DFT results

crystal, space group, case, functional, remark, ΔH relative to C2/m [meV per atom]
indium sulfide (InS), P6̄m2, pressurized to 1.5 GPa, LDA (VWN), doubtful: it includes the strain energy of another functional's geometry, 38.39